HSE06 on r2SCAN geometries predicts that an O atom (bonded to 1 In and 3 Zn; 2.65 Å from the defect) at interstitial H (charge -1; as H on metal; nearest metals Zn at 1.7 Å, Zn at 1.7 Å, Zn at 2.6 Å, Zn at 2.7 Å and Zn at 2.9 Å) in amorphous ternary oxide containing indium and zinc in a mole ratio of 1 to 2 (remark: such values missed their lab check; a learned potential made the glass; usually not the lowest form at this charge; includes a lasting rearrangement of the glass) has a quadrupole coupling C_Q of ¹⁷O of -1.34 MHz.

r2SCAN predicts that Si at the Zr position complexed with Sr at the Zr position in m-ZrO2 (charge -2, C1 symmetry, local vibrational mode: the 2nd highest of 3, mainly a stretch of O-Si) (remark: its lab check passed, but had no case like this; the structure may be metastable in r2SCAN) has an isotope shift of the harmonic wavenumber (³⁰Si in place of ²⁸Si at the defect's Si) of -8.9 cm-1 and an isotope shift of the harmonic wavenumber (¹⁸O in place of ¹⁶O at an O 1.63 Å from the defect's Si) of -27.8 cm-1.

PBEsol on r2SCAN geometries predicts that the recoil ejection of F from the surface of fluorinated bixbyite-phase In2O3 (111) surface with 3.4 bridging F per nm² (F recoil perpendicular to and away from the surface, site 0.32 Å below the outermost atom, 3 F–In surface bonds, cell area 1.78 nm², 0 K) (remark: not checked against measurements) has a frozen-atom removal energy (to take neutral F far away with every atom frozen) of 5.62 eV.

r2SCAN gives Al at the Ge position complexed with N at the O position in quartz-type GeO2 (charge +1, C1 symmetry, local vibrational mode: the 4th highest of 5 found about its light atoms, in a phonon gap) a share of the mode's kinetic energy (on the defect's N) of 0.33, a share of the mode's kinetic energy (on an O 1.34 Å from the defect's N) of 0.16, a share of the mode's kinetic energy (on an Al 1.98 Å from the defect's N) of 0.08, a share of the mode's kinetic energy (on a nearby O, the higher in share of 2 such) of 0.07, a share of the mode's kinetic energy (on a nearby O, the lower in share of 2 such) of 0.06 and a share of the mode's kinetic energy (on a Ge 1.93 Å from the defect's N) of 0.04.

HSE06-D3(BJ)//r2SCAN+rVV10 gives the reaction Ga-O-H* + SiH(NMe2)3 → Ga-O-SiH(NMe2)2* + HNMe2 (next cycle's ligand exchange; following O-H* + GaMe3 → O-GaMe2* + CH4 and then O-GaMe2* + H2O → O-GaMe(OH)* + CH4 and then O-GaMe(OH)* + H2O → O-Ga(OH)2* + CH4; the grafted Ga is bonded to one O and one OH of the surface) on SiO2(101) (α-cristobalite, 4.9 single silanols/nm²) (A_cell = 1.63 nm²) (remark: r2SCAN+rVV10 missed its lab check on barriers; a barrierless path may exist; a higher saddle may lie on the way; a lower path may exist; the starting surface has a lower form) an activation barrier (from the adsorbed state) of 0.94 eV and a transition-state energy (relative to the separated reactants) of -0.35 eV.

PBEsol on HSE06 geometries predicts that C on Si's site next to Ti on Si's site in beta-Si3N4 (space group P63/m) (charge -1, spin 1/2, about Cs symmetry, nucleus: Ti with 5 N at 1.93 to 2.42 Å, part of the defect and with the most spin) (remark: transition-metal guests' couplings missed their lab check; much of the isotropic part may be the PAW potential's error; the orbital term is left out, and may be large) has an isotropic ⁴⁷Ti hyperfine coupling a of 19.4 MHz.

TASK on r2SCAN geometries gives heavily magnesium-doped 3C-SiC (F-43m, doping concentration 1.5×10²¹ cm⁻³, 3.12% Si-site substitution) (neutral dopants on a regular lattice, r2SCAN cell of the dopant-free crystal, SOC off) (remark: not checked against measurements; its carriers are neither clearly free nor bound; the valence band edge is ill-defined) a computed mean energy of the lowest minority-spin impurity band in the gap (above the valence band edge) of 0.08 eV, a computed bottom of the lowest minority-spin impurity band in the gap (above the valence band edge) of -0.11 eV, a computed top of the lowest minority-spin impurity band in the gap (above the valence band edge) of 0.58 eV, a filling of the lowest minority-spin impurity band in the gap of 93 %, a share on Mg of the lowest minority-spin impurity band in the gap of 5 % and a share on Mg's neighbors of the lowest minority-spin impurity band in the gap of 47 %.

ωB97M-V/C-PCM//B3LYP-D4 predicts that water-induced Si–Ge bond scission in aqueous SiH2(GeH3)-GeH3 (a molecular model of SiGe) (in neat water with 2 additional explicit waters, direct route without adduct formation) (remark: this method missed its lab check; rough, as its top isn't a saddle; ωB97M-V's barriers for Ge and SiGe are far above those from measured etch rates) has a Gibbs energy barrier at 25 °C (largest rise from the reactants or any minimum reached first) of 146.1 kJ/mol and a log10 of the Eyring rate per bond in s⁻¹ (25 °C, in pure water) of -12.8.